Computed values

With r2SCAN, we obtain for a (100) film of MgHfBi (about 11 Å thick ({110} on the underlying tetragonal axes), with Cd for the outermost Mg) a work function φ of 4.1 eV.

Calculations on Se substituting for Cl in K4HClBr2 (P2/m) (1 in 4) with AM05 (remark: doubtful: differences from other cells or methods may come from unequal k-meshes, smearings or other settings) yield a maximum local spin moment of 0.418 μ_B.

Calculations on a neutral Sb interstitial in In7As2Sb5 (P1) (42-atom cell, from the pure elements) with HSE06 (remark: doubtful: it includes the strain energy of another functional's geometry) yield a ΔEf of 2.5 eV.

With r2SCAN, we obtain for a tetragonal MoAl4(100) slab (I4/m, tetragonal) (16.4 Å thick film) an E_surf of 1.9 J/m².

With r2SCAN, we obtain for a tetragonal Fe2TlSe2(100) slab (I4/mmm, tetragonal) (5.4 Å thick film) a magnetic moment of 1.3 Bohr magnetons per atom.

Calculations on ε-FeSi (P213) with PBEsol yield a calculated occupied-unoccupied gap of 0.134 eV.

Calculations on hexagonal ordered Sn0.5Si0.5O2 (P6_3mc, hexagonal) with EV93 yield an electron band mass of 0.50 m_e.

With PBEsol, we obtain for Hf substituting for Sb in famatinite Cu3SbS4 (I-42m) (1 in 4) a substitution energy of -3.4 eV.

Calculations on orthorhombic FeBiO4 (Cmmm, orthorhombic) with r2SCAN yield a polycrystalline P-wave velocity of 6.059 km/s, a polycrystalline transverse sound velocity of 3.187 km/s and a Debye characteristic temperature from elastic data of 462.1 K.

Calculations on orthorhombic TaWMo4RuIr (Pmm2, orthorhombic) with PET-OMat-S (machine-learned potential) yield a ΔEf of -0.1 eV atom⁻¹.

With PBEsol, we obtain for monoclinic ordered K1.5Na0.5AuBi (Pm, monoclinic) (remark: doubtful) a mean clamped-ion dielectric constant of 11.18 and a direction-averaged n(0) of 3.344.

With PBEsol, we obtain for the (11-20) surface of CdZn2S2Se (R3m) (3.9 Å film) an electron affinity (EA) of 3.5 eV.